Calculated properties

According to HSE, a Ge vacancy near the interface of HfO2 on Ge(001) (0.5 Å into the Ge from interface 1, the upper (001) face of Ge against HfO2, at a site bonded to 2 Ge + 2 O) (remark: one site in one model) has a total spin magnetic moment (q = -4) of 0.00 Bohr magnetons and a shortest O-Ge distance across the vacancy in charge state -4 of 1.87 Å.

At the DD-PBE0 on HSE06 geometries level, the v_N–Ge_Al pair in AlN (charge +1, spin 1/2, about Cs symmetry, nucleus: N with 3 Al at 1.90 to 1.92 Å and 1 Ge at 1.93 Å, 1.93 Å from the atom with the most spin, mean of 2 alike) shows an isotropic hyperfine parameter A_iso of ¹⁴N of 14.4 MHz, a dipolar hyperfine coupling T of ¹⁴N (A∥ = A_iso + 2T) of 2.57 MHz, a ¹⁴N quadrupole coupling constant e²qQ/h of 1.79 MHz and an integrated spin magnetization in the atom's Voronoi volume of 0.049 electrons.

According to harmonic transition-state theory on r2SCAN+rVV10//rev-vdW-DF2, the reaction NH2* + O* → NH* + OH* on Al/Cu-terminated θ-CuAl2(101) (remark: the same calculation in rev-vdW-DF2 missed its lab check on barriers) has a log10(kf/s⁻¹) at 200 °C, per site at unit coverages of -3.1, a log10(kf/s⁻¹) at 300 °C, per site at unit coverages of -0.4, a log10(kf/s⁻¹) at 400 °C, per site at unit coverages of 1.5 and a common logarithm of the rate constant of the back reaction in s⁻¹ per site, at 300 °C and unit coverages of 6.3.

At the harmonic transition-state theory on optB88-vdW//rev-vdW-DF2 level, the reaction SiHCl3* → SiHCl2* + Cl* on Si-terminated CoSi2(111) precovered with 6.3 CH2CHCH2 per nm² (1.12 nm² cell) (remark: the same calculation in rev-vdW-DF2 missed its lab check on clean surfaces' barriers; the surface itself rearranges; the search may have missed a lower arrangement of the layer; the barrier may be too low, as DFT didn't follow the whole path) shows a log10 of the forward rate coefficient in s⁻¹ at 200 °C of -24.4, a log10 of the forward rate coefficient in s⁻¹ at 300 °C of -18.0, a log10 of the forward rate coefficient in s⁻¹ at 400 °C of -13.5 and a log10 of the reactive sticking probability at 300 °C, assuming no blocking by the layer of -29.1.

According to HSE, the Naᵢ–Ge_Si pair in α-quartz SiO₂ in P3₂21 (charge 0, spin 1/2, about C1 symmetry, nucleus: O with 1 Si at 1.60 Å, 1 Ge at 1.91 Å and 1 Na at 2.41 Å, 1.91 Å from the atom with the most spin) (remark: this charge is never the stable one) has a p-projected spin magnetization within the atom's PAW sphere of 0.137 electrons.

According to r²SCAN, an H atom (of a hydroxyl; nearest O at 0.966 and 2.41 Å; its O has Ga at 1.98 Å (which has 5 O), In at 2.29 Å (6 O)) at interstitial H (charge -1; as a hydroxyl; nearest metals Ga at 2.4 Å, Ga at 2.4 Å, Ga at 2.5 Å, In at 2.6 Å and Ga at 2.8 Å) in a-InGaZnO (In:Ga:Zn = 1:4:1) (remark: such values missed their lab check, which had only other elements; a learned potential made the glass; metals trap two of the electrons, and in HSE06 such forms are almost never as stable as charge +1; includes a lasting rearrangement of the glass) has a ²H QCC (C_Q) of 0.302 MHz and an EFG asymmetry parameter η of 0.05.

According to PBEsol on HSE06 geometries, Sb on Ge's site next to a vacancy of Ge in rutile GeO2 in P42/mnm (charge -2, spin 1/2, about C1 symmetry, nucleus: Ge with 6 O at 1.74 to 1.96 Å, 1.91 Å from the atom with the most spin) (remark: the isotropic part lacks core polarization) has an isotropic ⁷³Ge hyperfine constant of 11.8 MHz and a b(⁷³Ge) (hyperfine tensor with A∥ = a + 2b) of 0.19 MHz.

According to ωB97M-V/SMD//B3LYP-D4, the solution reaction H₂O₂ + Ta(O)(OH)₂(NHTa(O)(OH)₂) → Ta(O)(OH)₂(NH₂) + Ta(O)(OH)₂(OOH) (solvent: water) (non-ionized species at 1 mol·L⁻¹ in pure water, solvent not modeled explicitly) (remark: checked against only a few measurements) has a Gibbs free energy change for the reaction at 25 °C of -31.3 kJ mol⁻¹ and a reaction energy (electronic, no ZPE or thermal corrections) of -25.1 kJ mol⁻¹.